{"compound": "Ag₂HgGeTe₄", "space_group": "I-42m, No. 121", "method": "PBEsol", "K0 [GPa]": 47}
{"compound": "calcium perrhenate", "space_group": "P-3m1, No. 164", "method": "PET-OMat-S+D3(BJ) (machine-learned potential)", "K0 [GPa]": 24}
{"compound": "NbMo₃", "space_group": "Immm, No. 71", "method": "PBEsol", "K0 [GPa]": 256}
{"compound": "ordered BaTe₀.₂Se₀.₈", "space_group": "Immm, No. 71", "method": "PBEsol", "K0 [GPa]": 38}